| Compound | Symmetry | Theory | Result |
|---|---|---|---|
| Gd2Co2I | P-6m2 | DFT (r2SCAN) | formation energy -0.58 eV per atom |
| CuNi2(PO4)2 | P-1 | r²SCAN+U | energy above hull 14 meV/atom; density 4.33 g/cm³ |
| Cu2GeSiTe4 | Fmm2 | r²SCAN+rVV10 | states at the Fermi level per eV per atom of its element (Cu 3d) 0.014; states at the Fermi level per eV per atom of its element (Ge 4s) 0.024; states at the Fermi level per eV per atom of its element (Ge 4p) 0.026; states at the Fermi level per eV per atom of its element (Si 3p) 0.007; states at the Fermi level per eV per atom of its element (Te 5s) 0.002; states at the Fermi level per eV per atom of its element (Te 5p) 0.033 |
| La2PdAl7 | P-4m2 | DFT (r2SCAN) | electrons per atom (filled shells, Al 3p) 2.1; band centre from the Fermi level (filled shells, Al 3p) -3.12 eV |
| CuTeSe | P2_13 | DFT (r2SCAN) | shear modulus 23.0 GPa; Young's modulus 61.3 GPa; Poisson ratio 0.34; density 6.87 g/cm³; hydrostatic bulk modulus 62.1 GPa; universal anisotropy index 0.54 |
| La2AuZn2 | C2/m | DFT (r2SCAN) | bulk modulus 54 GPa |
| BaPb3I8 | R-3m | r²SCAN+rVV10 | volume 44.4 Å³ per atom |
| CsSbCl4F2 | P4_2/m | r²SCAN+rVV10 | distance to the next valence band 0.00 eV |